Simulation summary

CsPbBiCl6 in P312; optPBE-vdW; mean electron mass: 0.81 electron masses
Zn5S2SeTe2 in Cm; DFT (r2SCAN); mean electron mass: 0.14 electron masses
Ba2YO3F in P4/nmm; DFT (LDA); mean electron mass: 0.68 electron masses
Pb4MgSe3S2 in P1; DFT (r2SCAN) (remark: doubtful); mean electron mass: 0.23 electron masses
Ga2PAs in P21/m; DFT (PBEsol); mean electron mass: 0.19 electron masses
In2Sb2SeS in Pm; r2SCAN+D3(BJ); mean electron mass: 0.49 electron masses
Cd3HgBeSTe4 in Pm; DFT (PBEsol) (remark: doubtful: the gap is so narrow that the bands may be inverted); mean electron mass: 0.05 electron masses
Ba4SrMg3Si4 in Pm; LAK; mean electron mass: 0.36 electron masses
Al2InAs3 in Cmc21; hybrid DFT (HSE06); mean electron mass: 0.10 electron masses
BaCaZnP2 in Cmc21; optPBE-vdW; mean electron mass: 0.34 electron masses
Na2HgF4 in C2/m; DFT (PBEsol); mean electron mass: 0.70 electron masses
Pb4AtI7 in Cm; r2SCAN+rVV10; mean electron mass: 0.33 electron masses
InAl4AsPSb3 in Cm; DFT (r2SCAN) (remark: doubtful); mean electron mass: 0.33 electron masses
TlInCdGeSe4 in I222; DFT (r2SCAN); mean electron mass: 0.48 electron masses
K5HBr4 in I4/mmm; DFT (r2SCAN); mean electron mass: 0.44 electron masses
Al3GaC3 in Pm; DFT (r2SCAN) (remark: doubtful); mean electron mass: 0.28 electron masses
CuSbSeTe in C2/m; OFR2; mean electron mass: 0.13 electron masses
Cs2CaZn2Se2S2 in C2/m; DFT (PBEsol); mean electron mass: 0.25 electron masses
Co4Se4Br3Cl in P1; rVV10 (remark: doubtful: it relaxed to a cell whose proportions differ from the given one's by over 8%); mean electron mass: 0.52 electron masses
MgAs2 in Pna21; vdW-DF-cx; mean electron mass: 0.47 electron masses
CsLiI2 in P4/nmm; rev-vdW-DF2; mean electron mass: 0.30 electron masses
HgAlBSnO6 in R3; HSEsol; mean electron mass: 0.35 electron masses
CsRbKCdF5 in Imm2; DFT (PBEsol); mean electron mass: 0.51 electron masses
CsPbCl2Br in P4/mbm; DFT (PBEsol); mean electron mass: 0.23 electron masses
aluminium thiophosphate (AlPS4) in C2/m, atomically thin sheet, 1L; r2SCAN+D3(BJ); mean electron mass: 0.47 electron masses
Y3Sc2InN6 in Cmmm; DFT (PBEsol); mean electron mass: 0.23 electron masses
BaSrCd2Cr4O16 in P-4m2; DFT (PBEsol) (remark: doubtful: two programs disagree under PBEsol); mean electron mass: 1.87 electron masses
Pb2CdSe2Te in P-3m1; LAK (remark: doubtful); mean electron mass: 0.19 electron masses
CaAg2GeF8 in Cmmm; HISS; mean electron mass: 0.61 electron masses
ordered Mg0.5Hg0.5S in Cm; WC; mean electron mass: 0.15 electron masses
CaSnSeO6 in P312; DFT (PBEsol); mean electron mass: 0.46 electron masses
ZnGa2SnN4 in Pmm2; DFT (r2SCAN) (remark: doubtful: the gap is so narrow that the bands may be inverted); mean electron mass: 0.08 electron masses